First-principles data

Crystal & Symmetry & Case & Method & Remark & Result \\
\hline
GeS$_2$ & I$\bar{4}$2d & - & TASK & - & calculated excess of the least direct gap over the band gap in TASK 0.14 eV \\
Li2ZrP2 & P-3m1 & - & r²SCAN & - & volume 17.1 Å³ per atom \\
LaHf$_2$Ir$_2$ & I4/mmm & - & r²SCAN & - & energy of formation -0.90 eV per atom \\
Ca$_4$SmO(BO$_3$)$_3$ & Cm & - & HSE06 & 4f levels left out & calculated band gap 6.24 eV \\
Nb$_2$Si & I4/mcm & - & phonons alone in r2SCAN, at 300 K & - & mean free path of electrons at 300 K in r2SCAN, with any correction for spin-orbit coupling 4.5 nm; phonon-limited resistivity at 300 K 43.96 μΩ cm \\
HfNbInC & P-6m2 & spin-orbit: if heavy & the bands' velocities (r2SCAN, with PBEsol's spin-orbit correction) & - & plasma energy in r2SCAN, with any correction for spin-orbit coupling 3.10 eV \\
Cu2ZnSiSeS3 & Pc & - & r²SCAN & - & density 4.40 g/cm³; energy above competing phases 11 meV/atom; cohesive energy 3.79 eV/atom \\
BaPdIn$_2$ & Cmcm & - & r2SCAN+rVV10, from the optical spectrum & - & plasma energy of the free electrons 3.91 eV \\
NiHfCl$_6$ & P$\bar{3}$1c & - & r2SCAN+rVV10 & - & density 3.92 g/cm³; energy above competing phases -2 meV/atom; cohesive energy 4.21 eV/atom \\
Sc4Zn3In & R-3m & - & r²SCAN & - & density 5.24 g/cm³; energy above competing phases 11 meV/atom; cohesive energy 3.29 eV/atom; states at Fermi level 0.80 per eV per atom \\
Zr$_3$SnO$_8$ & P$\bar{4}$3m & - & r²SCAN & - & volume 11.2 Å³ per atom \\
GdZnTl & P6$_3$/mmc & - & r²SCAN & the magnetic order is undecided & net moment 2.49 μB per atom \\